First-principles data

C dangling bond back-bonded to three Si atoms near the interface of SiO2 on the polar faces of 4H-SiC (model 2), 0.8 Å into the 4H-SiC from interface 2, the C face, (000-1), of 4H-SiC against SiO2, total charge 0, reaction: C• + H2 → C-H + H | HISS (remark: one path at one site in one model; the start is hardly a minimum; the same calculation in HSE06 missed its lab check) | energy of the initial state with respect to the neutral dangling bond plus free H2: 0.92 eV